Computed values

Compound, System, Functional, Remark, Hf 4f7/2 chemical shift referenced to the substrate's own Hf 4f7/2 line [eV]
clean m-HfO2(-111), "surface Hf atom (bonded to 6 O, and to O of the adsorbate; 0.8 Å below the adsorbate-free surface's top heavy atom) beside adsorbed atomic O, coverage 0.76 per nm²", PBEsol ΔSCF on r²SCAN+rVV10 geometries, "its lab check passed, but had no case like this; less sure for a transition metal in a compound", -0.08